Computed values

| compound | symmetry | theory | elastic constant (C46) [GPa] |
|---|---|---|---|
| RhP3O9 | Cc | DFT (r2SCAN) | 14.4 |